Simulation summary

| Crystal | Symmetry | Functional | Result |
|---|---|---|---|
| CrAl₂ | Cmcm | r2SCAN | site-averaged Cr spin moment (incl. induced contributions) 2.2 Bohr magnetons |
| cubic K₂SnBr₆ | Fm3̄m | r2SCAN+rVV10 shifted to the HSE06 gap | long-wavelength index of refraction 1.88; electronic contribution to the dielectric constant 3.54; index of refraction at 589 nm 1.96; direct absorption edge (α = 1 μm⁻¹) 2.75 eV; calculated absorption onset relative to the band gap 0.59 eV; direct absorption edge (α = 10 μm⁻¹) 3.67 eV |